* B1 yttrium monoselenide(001) surface, 14.2 Å thick film: LDA work function 3.23 eV
* Ge3Ti4W(101) surface [I4/mcm], 9.0 Å thick film: r²SCAN work function 3.95 eV
* Mo3Nb2S7Se3, neutral niobium-on-selenium antisite (site 2 of 3) in a sheet, 30 atoms per supercell: HSE06 (remark: doubtful) work function 6.04 eV
* La5SnTe4(100) surface [I4/m], 10.2 Å thick film: LDA work function 3.22 eV